Simulation summary

Calculations on Hf5ZrSe3 (space group R3) with DFT (PBEsol) yield a B0 of 124 GPa. With PBE0, we obtain for CsMnCl3 (space group Pm-3m) a calculated bandgap of 6.21 eV. With r2SCAN-L, we obtain for tetragonal AgMg2BaSi (space group #107) (remark: doubtful: it includes the strain energy of another functional's geometry) an E_form of -0.31 eV per atom. Calculations on trigonal WMnPbO6 (space group #149) (AFM ↑↓↑↓) with HSE06 hybrid DFT (remark: doubtful: the k-mesh, or the interpolation on it, may be too coarse) yield an energy relative to the solution from a ferromagnetic initial guess of -1.931 meV per Mn atom.